Calculated properties

Task: estimate the r²SCAN molecular dynamics result for one impact of a neutral 25 eV Ar atom on hydroxylated m-HfO2 (-111) bearing 2.3 on-top and 2.3 bridge-bonded OH/nm², after replacement of OH by F at 4.6/nm² (impinging normally, impact parameters 1.81 Å (O, 0.2 Å below the top) and 0.91 Å (O, 1.0 Å below the top), slab 0 K) (remark: one trajectory, not a mean).
Answer: highest recoil energy among the slab's fluorine atoms 1.07 eV